According to r2SCAN+D4 with independent particles and HSE06's gap, Y7Te8I5 [Cm] (gap: HSE06, wavelength: 589, thickness: 500) has an electronic permittivity by independent particles of 6.38.
At the r2SCAN with independent particles and HSE06's gap level, Rb2Al2H3 [C2/m] (gap: HSE06, wavelength: 589, thickness: 500) shows an electronic permittivity by independent particles of 5.95.
According to r2SCAN+rVV10 with independent particles and HSE06's gap, HeAlF3 [Pm-3m] (gap: HSE06, wavelength: 157, thickness: 500) has an electronic permittivity by independent particles of 1.86.
According to r2SCAN with independent particles and HSE06's gap, LiTaNi2Sb2 [I-42d] (gap: HSE06, wavelength: 589, thickness: 500) has an electronic permittivity by independent particles of 18.11.
According to r2SCAN+rVV10 with independent particles and HSE06's gap, Na6MgSe3S [P63mc] (gap: HSE06, wavelength: 589, thickness: 500) has an electronic permittivity by independent particles of 3.85.
At the r2SCAN+rVV10 with independent particles and HSE06's gap level, BaAg2SiSe4 [I222] (gap: HSE06, wavelength: 589, thickness: 500) shows an electronic permittivity by independent particles of 6.55.
According to r2SCAN with independent particles and HSE06's gap, Sr2ZnWO6 [P21/c] (gap: HSE06, wavelength: 589, thickness: 500) has an electronic permittivity by independent particles of 4.33.
According to r2SCAN with independent particles and G0W0's gap, CsPH2 [P21/m] (gap: G0W0, wavelength: 589, thickness: 500) has an electronic permittivity by independent particles of 2.78.